DFT (r2SCAN) run on Tl2Zn3S4 (Ibam) finished: ρ_calc = 5.89 g cm⁻³, energy relative to the most stable decomposition products = 67 meV per atom, E_coh = 3.00 eV/atom
DFT (r2SCAN) run on InAlP2 (Pmn21, orthorhombic) finished: formation energy from the elements = -0.6 eV/atom